{"compound": "ordered Ga0.5Al1.5NP", "space_group": "P3m1", "method": "MACE-MPA-0 (machine-learned potential)", "shear modulus (Hill average) [GPa]": 43.26, "Young's modulus (Hill average) [GPa]": 113.3, "elastic constant C11 [GPa]": 146.4, "elastic constant C12 [GPa]": 65.73, "elastic constant C13 [GPa]": 66.80, "elastic constant C33 [GPa]": 209.9}
{"compound": "ordered Cs0.5K0.5HI2", "space_group": "I422", "system": "under 0.5 GPa pressure", "method": "DFT (LDA)", "remark": "without LO-TO splitting", "highest zone-center phonon frequency [cm⁻¹]": 1040}
{"compound": "stannite Cu2ZnGeS4", "space_group": "I-42m", "system": "+2.4% strain applied along the [001] axis", "method": "DFT (r2SCAN)", "remark": "without LO-TO splitting", "highest zone-center phonon frequency [cm⁻¹]": 371}
{"compound": "PdGa5", "space_group": "P-62m", "method": "DFT (PBEsol)", "bulk modulus [GPa]": 82}
{"compound": "CdPb2Zn2Se5", "space_group": "R3m", "method": "DFT (PBEsol)", "volume [Å³ per atom]": 28.9}
{"compound": "YZnSn2", "space_group": "P4/nmm", "system": "-1% isotropic strain within the (001) plane", "method": "DFT (r2SCAN)", "lowest optical phonon at the zone centre (negative if imaginary) [cm⁻¹]": 52.29}
{"compound": "ZnSnF6", "space_group": "R-3", "system": "-3% isotropic strain within the (0001) plane", "method": "DD-RSH-CAM", "calculated band gap [eV]": 10.70}
{"compound": "ZrTa3Si2Ge2Te4", "space_group": "Fmm2", "method": "r2SCAN+D3(BJ)", "mean distance from Ge to its 8 nearest neighbours [Å]": 2.615}
{"compound": "LaCuOTe", "space_group": "P4/nmm", "method": "SevenNet-0 (machine-learned potential)", "remark": "without LO-TO splitting", "highest zone-center phonon frequency [cm⁻¹]": 419}
{"compound": "ordered SrSe0.5Te0.5", "space_group": "P4/nmm", "method": "DFT (PBEsol)", "remark": "without LO-TO splitting", "highest zone-center phonon frequency [cm⁻¹]": 210}
{"compound": "Ti4C2PSe", "space_group": "P-6m2", "method": "hybrid DFT (HSE06)", "density of states within about 0.2 eV of the Fermi level [states/eV per atom]": 0.300}
{"compound": "YInN2", "space_group": "I4_1/amd", "system": "keeping the ScInN2 lattice", "method": "hybrid DFT (HSE06)", "calculated band gap [eV]": 2.81}
{"compound": "TiNiCu2", "space_group": "P4/nmm", "method": "DFT (PBEsol)", "volume [Å³ per atom]": 12.2}
{"compound": "stannite-type Ag2ZnSnS4", "system": "(110)-plane biaxial strain: +1%, cell clamped out of plane", "method": "DFT (r2SCAN)", "energy relative to the unstrained cell [meV/atom]": 2.028, "mean in-plane stress, positive in tension [GPa]": 1.387}
{"compound": "LaAlTe2", "space_group": "Pm", "system": "-1.2% uniaxial strain along [001]", "method": "DFT (LDA)", "remark": "without LO-TO splitting", "highest zone-center phonon frequency [cm⁻¹]": 289}
{"compound": "LaAuO2", "space_group": "R-3m", "system": "+1% isotropic strain within the (0001) plane", "method": "hybrid DFT (HSE06)", "volume [Å³ per atom]": 19.6}
{"compound": "VNi6Sn", "space_group": "P4/mmm", "method": "hybrid DFT (HSE06)", "volume [Å³ per atom]": 11.6}
{"compound": "ZnAl4As4Se", "space_group": "R3m", "method": "PBEsol+SOC", "mean electron effective mass [electron masses]": 0.34}
{"compound": "TlNbO3", "space_group": "R3m", "method": "DFT (PBEsol)", "volume [Å³ per atom]": 13.5}
{"compound": "BCl3", "space_group": "P6_3/m", "method": "HSE06+D3", "remark": "without LO-TO splitting", "highest zone-center phonon frequency [cm⁻¹]": 951}
{"compound": "MgZn2SeTe2", "space_group": "Imm2", "method": "PET-OMat-S (machine-learned potential)", "volume [Å³ per atom]": 28.9}
{"compound": "ZnCrF6", "space_group": "R-3", "method": "B1WC", "largest spin moment on one atom [μB]": 1.901}
{"compound": "tetragonal MgH2", "measured": "formation enthalpy = -75 kJ/mol (298 K)", "method": "hybrid DFT (HSE06)", "remark": "doubtful: it includes the strain energy of another functional's geometry", "formation energy [eV per atom]": -0.22}
{"compound": "GaAlBP3", "space_group": "Imm2", "system": "keeping the GaAlBAs3 lattice", "method": "MACE-MPA-0 (machine-learned potential)", "lowest optical phonon at the zone centre (negative if imaginary) [cm⁻¹]": 107.0}